LC-ωPBE-D3(BJ)/SMD//B3LYP-D4 predicts that the aqueous cleavage of the Si-O bond of Si(CH3)3-OSi(OH)3 (a cluster model of a silylated oxide or low-k film) by HF with HCl (3 further explicit waters, etchant at 1 mol/L, its parts already together, direct path with no adduct) (remark: this method missed its lab check; the change with temperature is unreliable) has a base-10 logarithm of the per-bond Eyring rate in s⁻¹ at 80 °C and a pre-associated etchant concentration of 1 mol L⁻¹ of -2.8.
transition-state theory on ωB97M(2)//PBE0-D3(BJ) gives the gas-phase reaction W(OMe)6 + NH3 → W(NH2)(OMe)5 + MeOH (remark: not checked against measurements; the barrier from the reactants' complex may be much higher) a lg(k′/s⁻¹) at 200 °C and 100 Pa coreactant partial pressure, pseudo-first-order of -8.6, a lg(k′/s⁻¹) at 300 °C and 100 Pa coreactant partial pressure, pseudo-first-order of -6.8 and a lg(k′/s⁻¹) at 400 °C and 100 Pa coreactant partial pressure, pseudo-first-order of -5.6.